{"formula": "triclinic In₂USnBr₈", "sg": "No. 2", "xc": "r2SCAN+U", "magnitude of the U spin magnetic moment with spin-orbit coupling [Bohr magnetons]": 1.86, "total ms (with SOC) [μB per formula unit]": 1.90}